Simulation summary

DFT-HSE06 predicts that Nb₃VO₁₀ (space group P2₁/c) has a theoretical band gap Eg of 3.1 eV. DFT-r2SCAN predicts that La₂OCl₄ (space group P2₁/m) has an atomic volume of 24 Å³ per atom.